With ωB97M-V//ωB97X-D3(BJ), we obtain for gas-phase elimination of atomic bromine from IrBr(CO)$_3$⁺ yielding Ir(CO)$_3$⁺ (remark: not checked against measurements) a dissociation energy at 0 K of 2.21 eV.
With ωB97M-V//ωB97X-D3(BJ), we obtain for the gas-phase dissociation GaBr3(py)⁺ → GaBr3 + pyridine⁺ (py: pyridine) (remark: not checked against measurements) a dissociation energy at 0 K of 1.51 eV.
With ωB97M-V//ωB97X-D3(BJ), we obtain for the gas-phase dissociation ZnMe(SiCl3)⁺ → Zn(SiCl3)⁺ + CH3 (remark: not checked against measurements) a dissociation energy at 0 K of 1.32 eV.
With ωB97M-V//ωB97X-D3(BJ), we obtain for loss of CF$_3$ from gas-phase Te(CF$_3$)Cl⁺ to form TeCl⁺ (remark: not checked against measurements) a dissociation energy at 0 K of 1.89 eV.
Calculations on the gas-phase dissociation BMe2(NH3)⁺ → BMe(NH3)⁺ + CH3 with ωB97M-V//ωB97X-D3(BJ) (remark: not checked against measurements) yield a dissociation energy at 0 K of 5.05 eV.
With ωB97M-V//ωB97X-D3(BJ), we obtain for the reaction CrO$_2$Br$_2$⁺(g, rearranged) → CrOBr$_2$(g) + O⁺(g) (remark: not checked against measurements; unsure, as CCSD(T) disagrees; the double hybrid and the other functionals disagree) a dissociation energy at 0 K of 6.56 eV.
With ωB97M-V//ωB97X-D3(BJ), we obtain for the gas-phase dissociation CHF2Br⁺ → CHFBr + F⁺ (remark: not checked against measurements) a dissociation energy at 0 K of 11.61 eV.
Calculations on the gas-phase dissociation MoCp(allyl)(CO)⁺ → MoCp(CO)⁺ + allyl with ωB97M-V//ωB97X-D3(BJ) (remark: not checked against measurements) yield a dissociation energy at 0 K of 3.55 eV.
With ωB97M-V//ωB97X-D3(BJ), we obtain for the reaction InH$_2$F⁺(g, rearranged) → InHF(g) + H⁺(g) (remark: not checked against measurements) a dissociation energy at 0 K of 8.18 eV.
With ωB97M-V//ωB97X-D3(BJ), we obtain for the fragmentation [SbBr]⁺ → [Sb]⁺ + Br (gas phase) (remark: not checked against measurements; an atom's spin-orbit lowering may be too small) a dissociation energy at 0 K of 2.94 eV.
Calculations on the gas-phase dissociation CHFCl⁻ → CHCl + F⁻ with ωB97M-V//ωB97X-D3(BJ) (remark: not checked against measurements; a ground state's spin is unsure) yield a dissociation energy at 0 K of 2.63 eV.
With ωB97M-V//ωB97X-D3(BJ), we obtain for the gas-phase dissociation ZrCpMe2⁻ → ZrCpMe⁻ + CH3 (remark: not checked against measurements; a ground state's spin is unsure) a dissociation energy at 0 K of 2.97 eV.